Simulation summary

1. interstitial C at the coincidence interface of C54 TiSi2(001) with N-terminated wurtzite AlN(000-1), one solute atom per 0.79 nm², matched at 4:9 surface cells, rotated by 0.1°, AlN strained by 2.5% and 1.9%, with a the shortest axis and c the longest: DFT (PBEsol) (remark: not checked against measurements; an idealized interface, with no sites tried inside the AlN) E_seg,min (bulk interstitial reference in TiSi2, negative = bound) -2.16 eV